Computed values

Calculations on the transfer of a 1,3-cyclohexadiene ligand from adsorbed RuO(chd) to the Ru(0001) surface to leave adsorbed RuO (chd: 1,3-cyclohexadiene) with RPBE//rev-vdW-DF2 (remark: the barrier may be far too high, as the path may not begin at the reactant's lowest pose; only an estimate, as no saddle converged) yield an activation barrier from the adsorbed reactant of 1.53 eV.